Computed values

1. trigonal Ga3Al3N4P2 (P3m1, No. 156), -3% uniaxial strain along [11-20]: DFT-PBEsol mean density of states in a window of roughly ±0.4 eV centred on EF 0.095 states/eV per atom, total energy per atom referenced to zero strain 7.203 meV per atom, tension-positive uniaxial stress -5.707 GPa
2. monoclinic VZnCd2Pb3 (C2/m, No. 12): SevenNet-l3i5 (machine-learned potential) (remark: not the ground state) average volume per atom 26.4 Å³ per atom